Computed values

A neutral tin-site vacancy (V(Sn)) in trigonal SnSi₂Ge₃ (space group P3m1) (24-atom cell, from the pure elements) was studied in PET-OMat-S (machine-learned potential), where its E_f equals 1.60 eV.

The (112̄0) face of trigonal Sn₂CuAu (space group P3̄m1) (6.3 Å film) was studied in DFT-PBEsol, where its mean nearest-neighbour (NN) spacing equals 2.645 Å, its slab thickness d between the centres of the outermost atoms equals 4.239 Å and its minimum interatomic distance equals 2.606 Å.

natrite (sodium carbonate) was studied in DFT-r2SCAN (remark: doubtful: it includes the strain energy of another functional's geometry), where its formation energy from the elements equals -1.90 eV/atom. As measured, it has a formation enthalpy of -1129.2 kJ/mol (monoclinic, 298 K).

Within PET-OMAD-S (machine-learned potential), cubic ordered Sn₀.₇₅Si₀.₂₅C (space group P4̄3m) is found to have a formation energy from the elements of 0.57 eV/atom.